DFT results

Formula & Space group & Case & Theory & Remark & Result \\
\hline
monoclinic Y2Sc5InN8 & C2/m & neutral Sc-site vacancy (V_{Sc}) (site 3 of 3), 32-atom cell & DD-RSH-CAM & doubtful: the moment doesn't fit the electron count, so bands are partly filled on this k-mesh & theoretical widest gap near the Fermi level 0.260 eV; theoretical gap between filled and empty levels 0.000 eV; net spin moment of the cell 2.5 μB; largest spin moment on one atom 0.665 μB \\
Pt12PdIn3 & P4/mmm & Ge substituting for In (site 1 of 2), 1 in 6 & PBEsol & - & density of states within about 0.4 eV of the Fermi level 0.819 states/eV per atom \\
tetragonal WPtAl & I-4m2 & neutral W-site vacancy (V_{W}) (next to 6 Al, 4 Pt and 2 W), 24-atom cell, from the pure elements & r2SCAN+rVV10 & doubtful: it includes the strain energy of another functional's geometry & formation energy 1.34 eV \\
CaMg4Sn3 & P4/mmm & - & HSE12s & - & density of states within about 0.4 eV of the Fermi level 0.177 states/eV per atom \\